Computed values

ZnTiO3 in I4/mcm was studied in vdW-DF-C09, where its electron effective mass m* equals 0.30 m₀. Within rVV10, C4H21NO6 in P21/m (under 0.5 GPa pressure) is found to have an electron effective mass m* of 0.87 m₀. SrCd5Se6 in C2/m was studied in r2SCAN, where its electron effective mass m* equals 0.31 m₀. thallium manganese trifluoride in Pm-3m (-2% [001] uniaxial strain) was studied in LDA+U, where its electron effective mass m* equals 0.44 m₀. Within PBEsol+D3, CdIn4P4S in R3m (+2% biaxial strain in the (0001) plane, other dimensions held) is found to have an electron effective mass m* of 0.04 m₀. Within LDA, Be2Si2P3Bi in C2 (remark: doubtful: the gap is so narrow that the bands may be inverted) is found to have an electron effective mass m* of 0.22 m₀. Mg2Sc3AlO8 in R-3m was studied in r2SCAN, where its electron effective mass m* equals 1.05 m₀. cesium hexafluoroaurate(V) in R-3 was studied in r²SCAN+rVV10+SOC (remark: doubtful: this method may have relaxed the cell to another structure than the given one), where its electron effective mass m* equals 2.50 m₀. C16H11BrO in P1 was studied in LDA (remark: doubtful), where its electron effective mass m* equals 5.46 m₀. MgBeSi2P4 in I-4 was studied in PBEsol, where its electron effective mass m* equals 0.42 m₀. Cu4Zn2SiGeS8 in C2 (+1% [010] uniaxial strain) was studied in BEEF-vdW, where its electron effective mass m* equals 0.22 m₀. MgTl2CdF6 in P4/mmm was studied in GLLB-SC, where its electron effective mass m* equals 0.56 m₀.